Computed values

an S vacancy with added 2 F near the interface of amorphous HfO2 on monolayer WS2, 1.5 Å into the monolayer WS2 from interface 1 by HISS (remark: one site in one model; one charge is only metastable; a nearby site is lower; a lower state of another sort isn't counted; includes a wider rearrangement of the stack; the same calculation in HSE06 missed its lab check) -> defect level (-2/-3) above the valence band edge of monolayer WS2 2.51 eV